Calculated properties

complex of one oxygen vacancy and 2 fluorine atoms near the a-HfO2/a-SiO2 interface (1.2 Å into the amorphous HfO2 from interface 1) was studied in HSE06 (remark: one site in one model; a nearby site is lower; a lower state of another sort isn't counted; a lower structure may be missing; includes a wider rearrangement of the stack; not checked against measurements), where its ΔE_pass relative to F2 molecules, EF at mid-gap of a-HfO2 (negative = exothermic) equals -8.22 eV and its passivation energy, 2 HF in and H2 out, exothermic < 0, Fermi level at amorphous HfO2 mid-gap equals -2.41 eV.
Within LDA, anatase TiO2 with 2 Al for Ti and 1 O vacancy in 8 formula units (lowest arrangement found, (101) film at 0% biaxial strain, space group P-1, the ideal anatase cell's axes) (remark: the same calculation in r2SCAN+rVV10 missed its lab check; the anatase cell is partly reconstructed; for one orientation of the dopants; its symmetry isn't settled; r2SCAN+rVV10 missed a lab check of how strain shifts anatase's soft mode) is found to have a soft-mode frequency ωs in the a direction of 17 cm^-1, a soft-mode frequency (E ∥ b) of 127 cm^-1, a wavenumber of the soft transverse optical phonon polarised along c of 91 cm^-1, a relative contribution of the soft mode to the lattice dielectric constant along a of 0.11, a fraction of the b-axis ionic permittivity due to the soft mode of 0.12 and a ratio of the soft-mode dielectric strength to the ionic permittivity along c of 0.12.